Computed values

Compound	Symmetry	Method	Calculated minimum direct band gap [eV]
SrMoSe4	I41/a, tetragonal	MN12-SX	1.220